| Formula | Symmetry | Case | Method | Remark | Result | experiment |
|---|---|---|---|---|---|---|
| LaHg3Al | I4mm | - | DFT-PBEsol | without LO-TO splitting | maximum zone-center phonon frequency (no LO-TO splitting) 308 1/cm | - |
| InGa₂BP₄ | R3m, No. 160 | - | DFT-r2SCAN | - | formation energy from the elements -0.2 eV atom⁻¹ | - |
| ZnAl₂Se₃Te | P1, No. 1 | - | DFT-HSE06 | - | calculated electronic band gap 2.8 eV | - |
| TiNi₅Al₄ | P4/mmm, No. 123 | - | DFT-HSE06 | - | calculated electronic band gap 0.0 eV | - |
| In3AlSb4 | P-43m | - | DFT-PBEsol | - | formation energy from the elements -0.1 eV atom⁻¹ | - |
| HfTi₂SiC₄ | P3m1, No. 156 | +1.6% biaxial strain in the (0001) plane | r2SCAN+D3(BJ)-ATM | - | average volume per atom 13 Å³/atom | - |
| Pt5InP | P4/mmm | - | MACE-MPA-0 (machine-learned potential) | - | formation energy from the elements -0.4 eV atom⁻¹ | - |
| Al₃BSb₂As₂ | Amm2, No. 38 | - | SevenNet-0 (machine-learned potential) | - | longitudinal sound speed in the polycrystalline material 5.015 km s⁻¹; aggregate shear-wave velocity V_S 2.498 km s⁻¹; Debye temperature from elastic constants 291.3 K | - |
| RbRaF₆ | Pm-3, No. 200 | +2% uniaxial strain along [001] | r2SCAN+SOC | - | average volume per atom 17 Å³/atom | - |
| CsNaHgTe₂ | I-4m2, No. 119 | - | DFT-PBEsol | - | electron effective mass m* 0.08 m_0 | - |
| 3R-WSe₂ | R3m, No. 160 | +0.5% biaxial strain in the (0001) plane | optB88-vdW | - | ΔE vs. the undeformed cell 0.675 meV atom⁻¹; mean in-plane stress σ_∥ (positive = tensile) 0.979 GPa | - |
| HfS2Br2 | P-1 | - | rVV10 | doubtful | electron effective mass m* 2.52 m_0 | - |
| Li₂AlBSe₄ | I-4, No. 82 | - | PET-MAD-S 1.6 (machine-learned potential) | without LO-TO splitting | maximum zone-center phonon frequency (no LO-TO splitting) 561 1/cm | - |
| RbHS | P2₁/m, No. 11 | - | TPSS | - | average volume per atom 28 Å³/atom | - |
| baddeleyite-type HfO₂ | - | -2.4% uniaxial strain along [100] | DFT-r2SCAN | - | lowest optical-branch frequency at the BZ center (negative for an imaginary mode) 132.7 1/cm; average κ_L at 300 K 13.69 W/mK; isotropic average of the lattice thermal conductivity tensor at 300 K in the absence of isotopic disorder 13.74 W/mK | unstrained HfO2 (monoclinic, P21/c): thermal conductivity 1.14 W/(m K) |
| Ti₄IrPd | P4/mmm, No. 123 | - | PET-OMat-S (machine-learned potential) | without LO-TO splitting | maximum zone-center phonon frequency (no LO-TO splitting) 336 1/cm | - |
| ScInSe2 | P63/mmc | - | evGW@r2SCAN | - | calculated min. direct gap 2.558 eV | - |
| PtPbS2Se | C2/m | - | DFT-HSE06 | doubtful | calculated min. direct gap 0.674 eV | - |
| Mn₂FeMoO₆ | R3, No. 146 | - | r2SCAN-L | doubtful | net magnetization 1.0 μ_B/atom | - |
| Sc3Zr | Pmm2 | - | PET-OMAD-S (machine-learned potential) | without LO-TO splitting | maximum zone-center phonon frequency (no LO-TO splitting) 201 1/cm | - |
| Ru2PdAl3 | Cmmm | - | SevenNet-l3i5 (machine-learned potential) | - | lowest optical-branch frequency at the BZ center (negative for an imaginary mode) 88.30 1/cm | - |
| NbPd₂ | I4/mmm, No. 139 | - | DFT-r2SCAN | - | basal-plane ρλ 14.20 10⁻¹⁶ Ω m²; c-axis resistivity–mean free path product 11.09 10⁻¹⁶ Ω m² | - |
| InGa2Sn | P4/mmm | - | DFT-HSE06 | doubtful | Fermi velocity averaged over the Fermi surface 12.18 10⁵ m/s | - |
| AgInTe₂ | I-42d, No. 122 | +2.25% uniaxial strain along [110], other dimensions held | DFT-HSE06 | - | calculated min. direct gap 0.935 eV; ΔE vs. the undeformed cell 3.275 meV atom⁻¹; longitudinal stress in uniaxial tension (+) or compression (−) 1.345 GPa | unstrained AgInTe2 (I-42d): smallest direct gap 1.12 eV (300 K, absorption) |